Calculated properties

monoclinic Pd2P3S [C2/c, no. 15] (wavelength: 630, thickness: 600, diameter: 10, bias: 0.5, gap: HSE06, bands: semilocal) was studied in AMSET (on r2SCAN's bands), where its electron mobility (μe) in the PD equals 299.1 cm2/V·s and its hole mobility in the photodiode equals 62.2 cm2/V·s.
tetragonal Cd3Sb2O8 [I41/a, no. 88] was studied in r2SCAN meta-GGA, where its shear modulus μ equals 52 GPa and its tensile modulus equals 141 GPa.
hexagonal tantalum zinc carbide (Ta2ZnC) [P63/mmc, no. 194] was studied in DFT (PBEsol), where its shear modulus μ equals 108 GPa and its tensile modulus equals 275 GPa.
O1-NiO2 [P-3m1] was studied in r2SCAN+U+rVV10, without spin-orbit coupling, averaged at 300 K, over all directions, where its average hole effective mass equals 2.68 m0.
orthorhombic RbB2AsO6 [Pna21, no. 33] was studied in r2SCAN meta-GGA, where its calculated VBM–CBM gap equals 5.25 eV.
LiZrPtIn [F-43m] (carriers: holes) was studied in PBEsol, with the gap widened to HSE06's, where its ion-clamped dielectric constant (Eg increased to the HSE06 value) equals 16.8 and its static dielectric constant ε0 with a scissor correction to the HSE06 gap equals 24.8.
monoclinic magnesium chromium niobium oxide (Mg2CrNb2O8) [P21/c, no. 14] was studied in r2SCAN+U, where its average volume per atom equals 11.2 Å³ per atom.
GaGe2AsH2Cl2 [P3m1] was studied in HSE06 hybrid DFT, where its calculated VBM–CBM gap equals 1.64 eV.